ordered Sn0.5Si0.5SSe [C2, #5], chlorine replacing selenium (ClSe), 25% Cl substitution
functional: DFT (PBE)
cell spin magnetic moment: 1 μB
highest spin moment of any atom: 0.333 μB

Zn3SiGe2S9, sheet
functional: DFT (LDA)
remark: doubtful: the cell and its end members may not have kept one structure
enthalpy of mixing from the two-dimensional end members ZnSiS3 and ZnGeS3 of the same structure type: -14.35 meV/atom

ordered InAs0.75Sb0.25 [P-43m, #215]
functional: DFT (LDA)
E_f: -0.17 eV/atom

cubic AlP
functional: GFN1-xTB (tight binding)
volume: 21.5 Å3/atom

Si2N2O, (010)-oriented film, ~8 Å thick, outermost N replaced by P
functional: PBE+D3
electron affinity (EA): 4.05 eV

ordered Hf0.8Zr0.2N [Immm, #71]
functional: DFT (PBE)
density of electronic states g(E) within roughly 0.2 eV on either side of the Fermi level: 0.299 states/eV per atom

ordered GeS0.5Se0.5, neutral selenium vacancy defect (VSe) in a sheet, pure-element reservoirs, 32-atom supercell
functional: DFT (LDA)
remark: doubtful: it includes the strain energy of another functional's geometry
formation energy: 2.07 eV

ordered AlAs0.5Sb0.5 [P3m1, #156]
functional: DFT (PBEsol)
a-axis lattice constant: 4.176 Å
c: 6.889 Å
mass density: 4.000 g/cc
mean NN distance: 2.520 Å
shortest interatomic distance: 2.473 Å

β-Y2Si2O7 [C2/m], neutral Y vacancy, 33-atom cell
functional: DFT (PBE)
cell spin magnetic moment: 3 μB
highest spin moment of any atom: 0.270 μB

HfTi2N3 [P-3m1, #164]
functional: DFT (PBE)
a-axis lattice constant: 3.084 Å
c: 15.03 Å

Ti5VC6 [C2/m, #12]
functional: PET-OMat-S (machine-learned potential)
B0: 254 GPa

CsCl-type BeNi (110), 5.5 Å slab
functional: DFT (r2SCAN)
density of electronic states g(E) within roughly 0.2 eV on either side of the Fermi level: 0.413 states/eV per atom